| crystal | space group | case | method | remark | result |
|---|---|---|---|---|---|
| BeCdSn2Bi4 | I-4 | - | HSE06 | - | ΔEf 0.11 eV/atom |
| TaPd2Al | Cmmm, #65 | - | SCAN | - | near-Fermi-level density of states (DOS, window half-width ≈ 0.4 eV) 0.571 states/eV per atom |
| Mg3BN3 | P4/mmm, #123 | - | mBJ | - | average electron effective mass 0.37 mₑ |
| Heusler MnCo2Sn | - | biaxial ε∥ = -3%, (001) plane | PBEsol | without LO-TO splitting | maximum zone-center phonon frequency (no LO-TO splitting) 264 cm^-1 |
| ScAl3N4 | P3m1 | -1% biaxial strain in the (0001) plane | WC | - | calculated lowest direct bandgap 2.884 eV |
| Ba2BiSb2 | Immm, #71 | - | HSE06 | without LO-TO splitting | maximum zone-center phonon frequency (no LO-TO splitting) 126 cm^-1 |
| TlAlS2 | I-4m2 | on the lattice of KAlS2 | DSH | - | calculated energy gap 2.44 eV |
| SnSi5 | I-4m2, #119 | - | r2SCAN | - | mass density 3.216 g/cm3; mean nearest-neighbor separation 2.410 Å; unit cell dimension a 3.972 Å; unit-cell edge length c 16.96 Å; Sn-site bond length averaged over the 4 nearest neighbours 2.550 Å |
| La3Zn2Ga | P4/mmm, #123 | biaxial ε∥ = +0.75%, (100) plane | HSE06 | - | near-Fermi-level density of states (DOS, window half-width ≈ 0.2 eV) 0.893 states/eV per atom; energy relative to the unstrained structure 0.505 meV atom⁻¹; average in-plane normal stress (+ tensile, − compressive) 0.469 GPa |
| CaBe2N2 | I4/mcm | - | HSE06 | - | calculated lowest direct bandgap 3.787 eV |
| Sn2PbSi5 | Cmm2, #35 | - | LDA | - | lowest ω_opt(Γ) (< 0 if imaginary) 50.46 cm^-1 |
| CuInSnS4 | I-4, #82 | - | PBEsol | - | elastic modulus C33 55.14 GPa; elastic modulus C44 27.05 GPa; ν_VRH 0.268; isotropic aggregate VP 3.706 km/s; polycrystalline transverse sound velocity 2.087 km/s; elastic Debye temperature θD 243.2 K |
| Nb2MnVPt4 | Cmmm, #65 | - | PBEsol | - | bulk modulus 250 GPa |
| CaB2GeO6 | R-3, #148 | - | TM | - | ΔEf -2.47 eV/atom |
| SrAu2MgSn | I-4m2, #119 | - | r2SCAN | - | cell volume per atom 24.2 Å^3/atom |
| Zr4SnC2Sb | P-6m2, #187 | - | LDA | - | cell volume per atom 17.3 Å^3/atom |
| Ba4SrTe5 | R-3m | +3.6% uniaxial strain along [0001] | MS-PBEl | - | cell volume per atom 44.3 Å^3/atom |
| ZrPtGe | F-43m, #216 | - | HSE06 | - | elastic modulus C44 86.91 GPa; ν_VRH 0.309; isotropic aggregate VP 5.037 km/s; polycrystalline transverse sound velocity 2.648 km/s; elastic Debye temperature θD 327.9 K |
| PtRh5 | P-62m, #189 | - | PBEsol | - | lowest ω_opt(Γ) (< 0 if imaginary) 131.7 cm^-1; phonon-limited in-plane resistivity ρab at 300 K 13.49 uOhm cm; c-axis electron-phonon resistivity at 300 K 8.725 uOhm cm; electron-phonon mass enhancement parameter λ 0.534; electronic MFP λe (T = 300 K) 4.176 nm |
| SrCa2Zn | P4mm, #99 | - | PBEsol | - | near-Fermi-level density of states (DOS, window half-width ≈ 0.2 eV) 0.981 states/eV per atom; mean Fermi speed 3.062 10⁵ m/s; arithmetic mean of the Voigt and Reuss shear moduli 13.85 GPa; modulus of elasticity (Hill average) 34.30 GPa; elastic modulus C11 42.68 GPa; elastic modulus C12 9.61 GPa |
| Sr2MgSe3 | Immm, #71 | - | r2SCAN | doubtful | average electron effective mass 0.40 mₑ |
| CaMgInZn3 | I4/mmm, #139 | - | rMS-RPBEl | - | cell volume per atom 20.9 Å^3/atom |
| Ti2GaP | R-3m, #166 | - | HSE06 | - | cell volume per atom 16.2 Å^3/atom |
| MnAu7 | I4/mmm | - | r2SCAN-L | - | near-Fermi-level density of states (DOS, window half-width ≈ 0.4 eV) 0.371 states/eV per atom; largest local spin magnetic moment μ_spin 4.266 μ_B |
| Y2SnSe | R-3m, #166 | - | PBEsol | - | lowest ω_opt(Γ) (< 0 if imaginary) 122.0 cm^-1; phonon-limited in-plane resistivity ρab at 300 K 45.21 uOhm cm; c-axis electron-phonon resistivity at 300 K 73.05 uOhm cm; electron-phonon mass enhancement parameter λ 0.313; electronic MFP λe (T = 300 K) 6.894 nm |
| Nb2Ru | P-3m1, #164 | under 8 GPa pressure | r2SCAN | - | lowest ω_opt(Γ) (< 0 if imaginary) 179.0 cm^-1 |
| InGa3P2As2 | P-4m2 | - | PBEsol | - | cell volume per atom 22.6 Å^3/atom |
| Ga3NP2 | I-4m2, #119 | under uniaxial strain of -2% in the [001] direction | PBEsol | - | energy relative to the unstrained structure 2.293 meV atom⁻¹; uniaxial normal stress (compression negative) -1.965 GPa |
| LaAl2Sb | P4/mmm, #123 | - | vdW-DF-C09 | - | near-Fermi-level density of states (DOS, window half-width ≈ 0.2 eV) 0.488 states/eV per atom |
| IrCo2GeSi2 | P4mm, #99 | - | HISS | - | near-Fermi-level density of states (DOS, window half-width ≈ 0.2 eV) 0.271 states/eV per atom |
| GeBi2SeTe3 | R3m, #160 | biaxial ε∥ = +3.6%, (11-20) plane | r2SCAN+rVV10 | - | lowest ω_opt(Γ) (< 0 if imaginary) 21.79 cm^-1 |
| Fe3Al2Ge | P-3m1, #164 | - | LDA (VWN) | - | near-Fermi-level density of states (DOS, window half-width ≈ 0.2 eV) 0.974 states/eV per atom; spin polarization near EF -31.70 %; largest local spin magnetic moment μ_spin 0.332 μ_B |